Computed values

compound  symmetry  theory  min. optical phonon freq. at Γ (imag. as negative) [cm⁻¹]
tetragonal Mg₅S₄Te  I4/m, no. 87  SevenNet-l3i5 (machine-learned potential)  68.16